Q: What does DFT (LDA) give for Bi substituting for Se in SnWS3Se (P3m1) (under -1% of biaxial strain in the (0001) plane, 1 in 4) (remark: doubtful: it includes the strain energy of another functional's geometry)?
A: The ΔE_sub is 1.9 eV.

Task: estimate the DFT (PBE) result for Pb substituting for In (next to 1 As and 3 P) in In3Al2P2As3 (Cm) (1 in 9).
Answer: ΔE_sub 1.3 eV

Task: estimate the PBEsol+D3 result for Ga substituting for Ge in ilmenite-type ZnGeO3 (R-3) (1 in 8) (remark: doubtful: it includes the strain energy of another functional's geometry).
Answer: ΔE_sub 1.3 eV

Task: estimate the DFT (PBEsol) result for the Al_{Zn} defect (site 1 of 3) in Cd₃Zn₃S₅Te (P3m1) (1-in-9 replacement).
Answer: ΔE_sub 0.5 eV

Q: What does PET-OMat-S (machine-learned potential) give for the Sn_{Al} defect (12-fold site) in Ti₆Pt₇Al₁₆ (Fm-3m) (1-in-16 replacement)?
A: The ΔE_sub is 1.6 eV.

Q: What does DFT (PBEsol) give for Cl substituting for Te in Sn2S3Te (R-3m) (1 in 4)?
A: The ΔE_sub is -1.2 eV.

Task: estimate the SevenNet-0 (machine-learned potential) result for the Pt_{Co} defect in Nb₂MnCoSb₂ (R3m) (1-in-4 replacement).
Answer: ΔE_sub -0.3 eV

Q: What does DFT (PBEsol) give for Hg substituting for In in InCu3O2 (R-3m) (1 in 4)?
A: The ΔE_sub is 0.4 eV.

Task: estimate the PET-MAD-S 1.6 (machine-learned potential) result for Ga substituting for Ge (site 1 of 2) in SnGe2Sb2Te6 (Cm) (1 in 6) (remark: doubtful: it includes the strain energy of another functional's geometry).
Answer: ΔE_sub -0.4 eV

Task: estimate the DFT (PBE) result for the Mg_{Si} defect (site 2 of 5) in SnSi₅ (P3m1) (1-in-20 replacement).
Answer: ΔE_sub 1.3 eV

Q: What does PET-OMat-S (machine-learned potential) give for the Ni_{Mo} defect in body-centered cubic molybdenum (1-in-32 replacement)?
A: The ΔE_sub is 0.8 eV.

Q: What does MACE-MPA-0 (machine-learned potential) give for Cd substituting for Cu in Ba2CuO2Cl (R-3m) (1 in 4)?
A: The ΔE_sub is 1.2 eV.

Task: estimate the PBE+D3(BJ) result for As substituting for S (next to 1 Sn and 2 Zr) in ZrSnS4 (P2/m) (1 in 16).
Answer: ΔE_sub 2.3 eV

Q: What does PET-MAD-S 1.6 (machine-learned potential) give for the Mg_{Cu} defect in CaCuP (P6₃/mmc) (1-in-8 replacement)?
A: The ΔE_sub is 0.6 eV.

Q: What does DFT (PBE) give for the Ga_{Al} defect (site 3 of 4) in TiTaAl₄ (Amm2) (1-in-24 replacement)?
A: The ΔE_sub is 0.1 eV.

Task: estimate the PET-OMat-S+D3(BJ) (machine-learned potential) result for the Zr_{Ti} defect in cubic strontium titanate (Pm-3m) (1-in-7 replacement).
Answer: ΔE_sub -0.4 eV